According to r²SCAN, V2Pt in I4/mmm has a DOS near E_F (about ±0.2 eV) of 1.134 states/eV per atom and an average v_F of 2.985 10⁵ m/s.